First-principles data

- 2H-AlN, interstitial Fe (Fe_i), defect charge +1, spin magnetic moment 3 μB: DFT-r2SCAN distance from Fe to each of its 4th through 6th closest Al neighbors 2.43 Å, k_stretch(Fe–Al) for the 4th–6th nearest Al 4.9 eV/Å²
- zincblende AlAs, interstitial Fe (Fe_i), neutral defect with 2 unpaired electrons: DFT-HSE06 Fe-Al bond length (4 nearest Al atoms) 2.51 Å, harmonic iron–aluminum stretch constant for the 4 closest aluminum atoms 2.3 eV/Å², Fe-As bond length (6 nearest As atoms) 2.84 Å, harmonic iron–arsenic stretch constant for the 6 closest arsenic atoms 0.8 eV/Å²